Ru(0001)-p(2×2)-O (θ = 1/4, hcp sites), N atom (bonded to 2 C and Ta; one of 5 alike) of intact adsorbed Ta(NMe2)5, at a coverage of 0.99/nm² | r2SCAN ΔSCF on r2SCAN+rVV10 geometries (remark: not checked against measurements; the hole is probably overscreened in this small cell) | core-level N 1s binding-energy shift (relative to N bonded to 2 C and Ta in gaseous Ta(NMe2)5, 1.44, 1.45 and 2.03 Å from its heavy neighbours, after adding the adsorbate-free surface's work function): 0.30 eV | final-state (screening) part of the N 1s shift (relative to N bonded to 2 C and Ta in gaseous Ta(NMe2)5, 1.44, 1.45 and 2.03 Å from its heavy neighbours, after adding the adsorbate-free surface's work function): -1.65 eV
rhodium metal (Rh) in Fm-3m, No. 225, open [11-2] step on the (111) surface, one atomic layer in height, derived from (354) without reconstruction, steps separated by terraces of width 10.7 Å | LDA on rescaled PBEsol geometries (remark: such dipoles came out smaller than the few measured ones) | step dipole moment per repeat unit (positive when it reduces the work function): 0.359 D
transition state for diffusion of F into the Si-terminated tetragonal MoSi2(112) surface, θ_F = 1.2 atoms/nm², between the lowest surface minimum and the lowest subsurface minimum at depth ≤ 2.15 Å | rev-vdW-DF2 (remark: the saddle leads to a state with a displaced host atom) | maximum displacement of the host atoms: 2.86 Å | elastic energy of the host crystal: 3.00 eV
polycrystalline CsCl-prototype RhAl wire with a 0.5-nm nonconductive liner, trench aspect ratio (depth:width) of 2, 295 K, walls fully diffuse, grain size = linewidth | r2SCAN + a Boltzmann-Landauer line model (remark: not checked against measurements; some of the line model's inputs missed their lab checks; the comparison may favor copper; the grain boundaries' resistance may not be converged) | resistance normalized to a Cu line with a 2 nm liner at 10 nm trench width: 3.44 | resistance normalized to a Cu line with a 2 nm liner at 20 nm trench width: 4.83 | resistance normalized to a Cu line with a 2 nm liner at 50 nm trench width: 4.78